First-principles data

Within mBJ, K2NbSbO6 (space group #225) (remark: doubtful) is found to have a hole conductivity effective mass (directional harmonic mean) of 1.624 m0.
Within hybrid DFT (HSE06), In2Ga3As4Sb (space group #160) (under biaxial strain of -2% in the (0001) plane) is found to have a theoretical E_gap of 0.00 eV.
Within SCAN, LaFeF6 (space group #225) (under biaxial strain of +0.8% in the (110) plane) is found to have a net magnetic moment μ of 0.62 μB/atom.
Within DFT-PBEsol, ZnBi2SnO6 (space group #146) is found to have a bulk modulus K of 101 GPa.
Within DFT (r2SCAN), Ba4P2O (space group Cmce) (+0.5% biaxial strain in the (001) plane) is found to have an average volume per atom of 32.1 Å³/atom.
AlB2N3 (space group #44) (-1.5% uniaxial strain parallel to [010]) was studied in optPBE-vdW, where its average volume per atom equals 7.3 Å³/atom.
CoNiCuAl3 (space group #38) was studied in r2SCAN+rVV10, where its heat of formation equals -0.29 eV per atom.
Sn6SiO8 (space group #216) was studied in sX-LDA, where its theoretical smallest valence-to-conduction band gap at the same k-point equals 2.188 eV.